Si_Nb[0] in ordered TiNb0.5Ta0.5Si2 [Pmmm, orthorhombic] (periodic cell with 32 atoms) was studied in GGA-PBE, where its density of states within about 0.4 eV of the Fermi energy equals 0.597 states/eV per atom. Within r2SCAN meta-GGA, ScSbSeTe2 [R3m, rhombohedral] (at a (0001) biaxial strain of -1%, indices referred to the ordered structure's axes) (remark: doubtful) is found to have a density of states within about 0.4 eV of the Fermi energy of 0.036 states/eV per atom. Within GGA-PBEsol, Co6MgGe6 [P6/mmm, hexagonal] is found to have a density of states within about 0.4 eV of the Fermi energy of 0.561 states/eV per atom. Within WC, W_Mo in molybdenum (12.5% W doping) is found to have a density of states within about 0.4 eV of the Fermi energy of 0.601 states/eV per atom. Bi3Fe3S8 [R-3m] was studied in GGA-PBE, where its density of states within about 0.4 eV of the Fermi energy equals 0.702 states/eV per atom, its spin polarization P close to the Fermi level equals -56.79 % and its max. atomic spin moment m_s equals 3.536 μB. Within GGA-PBE, Ir2Al9 [P21/c] is found to have a density of states within about 0.4 eV of the Fermi energy of 0.225 states/eV per atom. Within GGA-PBEsol, v_In[0] in In4CuAg [I422, tetragonal] (periodic cell with 24 atoms) is found to have a density of states within about 0.4 eV of the Fermi energy of 0.411 states/eV per atom. N_B in Ti3B2Si [P63/mmc, hexagonal] (8.33% N doping) was studied in DFT-LDA, where its density of states within about 0.4 eV of the Fermi energy equals 0.540 states/eV per atom. Experiment gives Au2Mn (I4/mmm) an ordered moment of 3 μB (CaC2 type, for Mn). Au2Mn [I4/mmm, tetragonal] was studied in GGA-PBE, where its density of states within about 0.4 eV of the Fermi energy equals 0.354 states/eV per atom, its spin polarization P close to the Fermi level equals -5.42 % and its max. atomic spin moment m_s equals 3.881 μB. Within PBE+D3(BJ), S_i[0] in Janus PtSSe [P3m1, trigonal] (periodic cell with 27 atoms) is found to have a density of states within about 0.4 eV of the Fermi energy of 0.282 states/eV per atom. Within GGA-PBEsol, Sb substituting for Si (next to 2 Ge, 3 Si and 5 W) in W3Ge2Si4 [C2/m] (1 in 12) is found to have a density of states within about 0.4 eV of the Fermi energy of 0.212 states/eV per atom. Va_V[0] (site 2 of 2) in vanadium(III) nitride [P63/mmc, hexagonal] (periodic cell with 32 atoms) was studied in r2SCAN meta-GGA (remark: doubtful), where its density of states within about 0.4 eV of the Fermi energy equals 0.367 states/eV per atom, its spin polarization P close to the Fermi level equals 15.76 %, its total magnetic moment per cell equals 5.935 μB and its max. atomic spin moment m_s equals 1.171 μB. Within PBE+D3(BJ), a neutral Zr-on-Mo antisite in ZrMoS4 [P-6m2] (24-atom cell) (remark: doubtful: the average over energy may be far from the value at the Fermi level itself, and can even change the other way) is found to have a density of states within about 0.4 eV of the Fermi energy of 0.388 states/eV per atom. Within GGA-PBEsol, Zn_Fe in Al2Fe4WV [P4/mmm, tetragonal] (1 out of 16) (remark: doubtful) is found to have a density of states within about 0.4 eV of the Fermi energy of 0.601 states/eV per atom and a spin polarization P close to the Fermi level of 31.39 %. B_Si (site 6 of 6) in CSi3 [P3m1, trigonal] (1 out of 24) was studied in GGA-PBEsol (remark: doubtful: the average over energy may be far from the value at the Fermi level itself, and can even change the other way), where its density of states within about 0.4 eV of the Fermi energy equals 0.135 states/eV per atom. Ga_Al (site 2 of 2) in Al2NiNb [I-4m2, tetragonal] (1 out of 18) was studied in GGA-PBEsol, where its density of states within about 0.4 eV of the Fermi energy equals 0.800 states/eV per atom.